DFT results

tetragonal NaAlPo2 in I4/mcm, #140 / DFT (r2SCAN) / ΔE_f: -0.60 eV/atom
NbMoN in P3m1 / WC (remark: doubtful: it includes the strain energy of another functional's geometry) / ΔE_f: -0.71 eV/atom
Sc2RuZn4 in P4/nmm / DFT (r2SCAN) / ΔE_f: -0.45 eV/atom
monoclinic intermetallic CrCo5 in Cm, #8 / DFT (PBEsol) (remark: doubtful) / ΔE_f: 0.04 eV/atom
rhombohedral Sb4SiSe7S in R3m, #160 / MACE-MPA-0 (machine-learned potential) / ΔE_f: -0.28 eV/atom
TaTi4Nb4 in Fmm2 / hybrid DFT (HSE06) / ΔE_f: 0.09 eV/atom
Mg2CdY3Au2Ag in Amm2 / hybrid DFT (HSE06) / ΔE_f: -0.61 eV/atom
tetragonal tungsten molybdenum silicide (WMoSi2) in P4mm, #99 / DFT (r2SCAN) / ΔE_f: -0.30 eV/atom
monoclinic RhSbSe4 in C2/m, #12 / N12 (remark: doubtful: it includes the strain energy of another functional's geometry) / ΔE_f: -0.33 eV/atom
tetragonal SnGePb6 in P-42m, #111 / DFT (PBEsol) / ΔE_f: 0.29 eV/atom
orthorhombic LaInO3 in Pnma, #62 / DFT (PBEsol) / ΔE_f: -2.62 eV/atom
cubic intermetallic TiIrCo4 in F-43m, #216 / optB88-vdW (remark: doubtful: it includes the strain energy of another functional's geometry) / ΔE_f: -0.24 eV/atom
rhombohedral intermetallic Zn3Ga5 in R-3m, #166 / WC / ΔE_f: 0.04 eV/atom
Y6Pd4MgGa in I4/mmm / DFT (r2SCAN) / ΔE_f: -0.74 eV/atom
orthorhombic intermetallic Ni10AlIn5 in Immm, #71 / DFT (r2SCAN) / ΔE_f: -0.14 eV/atom
tetragonal barium tin germanide (BaSn2Ge2) in I4/mmm, #139 / DFT (r2SCAN) / ΔE_f: -0.25 eV/atom
orthorhombic La3Pt2NiZnSn2 in Amm2, #38 / vdW-DF2 (remark: doubtful: it includes the strain energy of another functional's geometry) / ΔE_f: -0.82 eV/atom
monoclinic Sr2GaGeN in P21/m, #11 / DFT (r2SCAN) / ΔE_f: -0.82 eV/atom
Hf4N in Cmmm / RPA@r2SCAN / ΔE_f: -0.73 eV/atom
Ta2MnFe in P4/mmm / hybrid DFT (HSE06) (remark: doubtful: it includes the strain energy of another functional's geometry) / ΔE_f: 0.25 eV/atom
rhombohedral lead zinc telluride (PbZnTe2) in R3m, #160 / r2SCAN+D3(BJ) / ΔE_f: -0.31 eV/atom
tetragonal LaInOSe2 in P4/nmm, #129 / N12 (remark: doubtful: it includes the strain energy of another functional's geometry) / ΔE_f: -1.75 eV/atom
rhombohedral magnesium cadmium platinum silicide (MgCd3Pt6Si2) in R3m, #160 / DFT (r2SCAN) / ΔE_f: -0.61 eV/atom
orthorhombic Sc4TeSe in Cmcm, #63 / rMS-RPBEl (remark: doubtful: it includes the strain energy of another functional's geometry) / ΔE_f: -0.82 eV/atom
Hf2Te3Se5 in Pm / DFT (r2SCAN) / ΔE_f: -0.75 eV/atom
triclinic titanium tantalum molybdenum carbide (Ti4Ta3MoC6) in P1, #1 / DFT (PBEsol) / ΔE_f: -0.78 eV/atom
trigonal indium tin telluride (InSn2Te3) in P-3m1, #164 / MS1 (remark: doubtful: it includes the strain energy of another functional's geometry) / ΔE_f: -0.25 eV/atom
tetragonal magnesium silver aluminum sulfide (Mg2AgAlS4) in I-42m, #121 / PBEsol+D3(BJ) (remark: doubtful: it includes the strain energy of another functional's geometry) / ΔE_f: -1.16 eV/atom
TaGe2 in P6222 / DFT (r2SCAN) / ΔE_f: -0.19 eV/atom
Ba4In2O in I41/amd / DFT (r2SCAN) / ΔE_f: -1.16 eV/atom
cubic BaPbFeNbO6 in F-43m, #216 / DFT (r2SCAN) / ΔE_f: -2.44 eV/atom
GeSiO4 in P-421m / r2SCAN+D3(BJ) (remark: doubtful: it includes the strain energy of another functional's geometry) / ΔE_f: -2.42 eV/atom